First-principles data

formula, symmetry, method, Neel temperature [K], mean field temperature [K], Curie Weiss temperature [K], magnon bandwidth [meV]
cubic Rb2PbNiF6, "Fm-3m, #225", r2SCAN+U, 8.3, 11, -14, 3.3